Simulation summary

## SnSi2GeO8 [No. 115], (2,2) superlattice
DFT (LDA) results
mean electron effective mass: 0.83 m_e

## Mg2CdZnSe2S2 [No. 12], (2,2) superlattice
revPBE results
mean electron effective mass: 0.28 m_e